DFT results

ωB97M-V/SMD//B3LYP-D4 with no outer waters gives the [Hg(C3H3O4)(H2O)4]⁺ cation in water (distorted trigonal bipyramidal, singlet, ligand bound by 1 carboxyl O, protonated at carboxyl O; ligand, in any protonation state: malonate) a Wiberg bond order from Hg to the ligand's carboxyl O of 0.27, a lowest Wiberg bond order from Hg to water of 0.08 and a highest Wiberg bond order from Hg to water of 0.13.